DFT results

NiCl$_{2}$ (10$\bar{1}$4) surface, ligand transfer Cl* + HBr → Br* + HCl, which hands Br to a top Ni atom (originally bonded to 5 Cl), surface unit cell of 1.44 nm² | r2SCAN+rVV10 (remark: the saddle may be that of another motion) | interatomic Br-Ni distance in the activated complex (bond made by the reaction) 2.34 Å | interatomic H-Cl distance in the activated complex (bond made by the reaction) 1.30 Å | H-Br separation at the saddle point (bond broken in the reaction) 3.49 Å | Cl-Ni separation at the saddle point (bond broken in the reaction) 2.92 Å | lower bound on the imaginary frequency of the transition state 268 cm-1